First-principles data

hcp Cd (P63/mmc) / CHGNet 0.3.0 (machine-learned potential) (remark: without LO-TO splitting) / ω_max(Γ) 56 cm-1